With r2SCAN+rVV10 with HSE06 band edges, we obtain for ordered Mg0.5Cd0.5Te (Pmc2_1, orthorhombic) a p type limit above valence band of -0.01 eV and a n type limit below conduction band of 0.09 eV.
Calculations on CdCl2-type nickel iodide(10-11) surface (I-terminated, with Ni beneath, from the bulk band edges) with hybrid DFT (HSE06) yield an ionization potential of 6.79 eV.